Computed values

isolated system of one neutral vanadium atom and one neutral barium atom, lowest-lying state found, measured from the free-atom dissociation limit by scalar-relativistic PBE0 (remark: not checked against measurements) => energy relative to the separated atoms at R = 1.3 Å 47.83 eV, energy relative to the separated atoms at R = 1.4 Å 31.53 eV, energy relative to the separated atoms at R = 1.5 Å 20.72 eV, energy relative to the separated atoms at R = 1.6 Å 13.50 eV, energy relative to the separated atoms at R = 1.8 Å 5.423 eV, energy relative to the separated atoms at R = 2 Å 1.769 eV
isolated system of one neutral beryllium atom and one neutral cadmium atom, lowest-lying state found, measured from the free-atom dissociation limit by scalar-relativistic MP2 (remark: not checked against measurements; less sure, as one determinant describes the pair poorly) => energy relative to the separated atoms at R = 0.7 Å 157.2 eV, energy relative to the separated atoms at R = 2.2 Å 0.951 eV